First-principles data

| compound | space group | experimental value | functional | remark | result |
|---|---|---|---|---|---|
| Cs2AgCl3 | Pnma | - | HSE | - | calculated direct band gap 4.56 eV; calculated SOC-corrected band gap 4.51 eV |
| NaBeInF4 | #11 | - | r2SCAN+rVV10 | - | conduction-band effective mass 1.10 m₀ |
| C24H24N2O2 | P-1 | - | r2SCAN+rVV10 | - | average partial charge on carbon by Bader partitioning 0.13 e; average partial charge on hydrogen by Bader partitioning 0.08 e; average partial charge on oxygen by Bader partitioning -1.26 e; average partial charge on nitrogen by Bader partitioning -1.31 e |
| CoInTaS3 | #11 | - | HSE | - | calculated direct band gap 0.90 eV |
| Y2SnGe2 | P4/mbm | - | r²SCAN | - | resistivity–mean free path product along the worst axis 22.5 ×10⁻¹⁶ Ω m² |
| CsTl2MgF5 | Immm | - | r²SCAN | - | average partial charge on cesium by Bader partitioning 0.91 e; average partial charge on thallium by Bader partitioning 0.83 e; average partial charge on magnesium by Bader partitioning 1.79 e; average partial charge on fluorine by Bader partitioning -0.87 e |
| CrNiIr | #11 | - | r²SCAN | metallic, and in good metals electrons carry most of the heat | bulk-to-shear modulus ratio 1.92; v_l 5.23 km s⁻¹; shear-wave speed c_s 2.90 km s⁻¹; average sound velocity 3.23 km s⁻¹; Debye temperature (Θ_D) 416 K; theoretical minimum κ_L 1.1 W/mK |
| Cu3Si | #194 | Cu3Si (phase not stated): formation enthalpy -13.6 kJ/mol, or -0.0352 eV/atom | r²SCAN | - | enthalpy of formation -0.05 eV per atom |
| La8CuSi2 | C2/m | - | r²SCAN | - | elastic constant C11 53.0 GPa; elastic constant C12 27.3 GPa; elastic constant C13 24.8 GPa; elastic constant C22 74.5 GPa; elastic constant C23 37.0 GPa; elastic constant C33 47.6 GPa |
| SrSnO3 | #74 | - | r²SCAN | - | valence-band separation E_v1 − E_v2 0.14 eV |
| Sc2V4O9 | #13 | - | r2SCAN+U | - | bulk-to-shear modulus ratio 2.48; v_l 8.38 km s⁻¹; shear-wave speed c_s 4.29 km s⁻¹; average sound velocity 4.81 km s⁻¹; Debye temperature (Θ_D) 650 K; theoretical minimum κ_L 1.9 W/mK |
| La2RhSi | #160 | - | r2SCAN+rVV10 | - | enthalpy of formation -0.75 eV per atom |